Calculated properties

SiH3Br adsorbed on Mo(111) was studied in detailed balance with unit sticking on r2SCAN+rVV10//rev-vdW-DF2 (remark: the same calculation in rev-vdW-DF2 missed its lab check on binding energies), where its desorption rate constant at 200 °C, log10(k/s⁻¹) equals -8.9, its desorption rate constant at 300 °C, log10(k/s⁻¹) equals -4.6 and its desorption rate constant at 400 °C, log10(k/s⁻¹) equals -1.6.